First-principles data

tetragonal NaLiCuPS4 in No. 82, biaxially strained by +0.8% in the (001) plane by r²SCAN → (001) out-of-plane strain -1.491 %
ScNbO4 in Cmc21, +1.6% biaxial strain in the (001) plane by HSE → (001) out-of-plane strain -0.792 %
tetragonal BSi2As in No. 122, biaxially strained by +0.75% in the (001) plane by HSE → (001) out-of-plane strain -0.479 %
T′-La2CuO4 in No. 139, biaxially strained by +2% in the (001) plane by r²SCAN → (001) out-of-plane strain -1.249 %